DFT results

When Pb$_2$O$_3$ in Cmcm is calculated with r2SCAN+rVV10, the first moment of the normalized lead partial phonon density of states is 103 cm^-1 and the first moment of the normalized oxygen partial phonon density of states is 349 cm^-1. When rock-salt LiH is calculated with DFT (r2SCAN), the first moment of the normalized lithium partial phonon density of states is 343 cm^-1 and the first moment of the normalized hydrogen partial phonon density of states is 891 cm^-1. We ran r2SCAN+rVV10 on BaSrAuBi in F-43m and found that its first moment of the normalized barium partial phonon density of states is 82 cm^-1, its first moment of the normalized strontium partial phonon density of states is 89 cm^-1, its first moment of the normalized gold partial phonon density of states is 32 cm^-1 and its first moment of the normalized bismuth partial phonon density of states is 68 cm^-1. We ran DFT (r2SCAN) on C15 Laves phase Rh$_2$Ba and found that its first moment of the normalized barium partial phonon density of states is 98 cm^-1 and its first moment of the normalized rhodium partial phonon density of states is 99 cm^-1.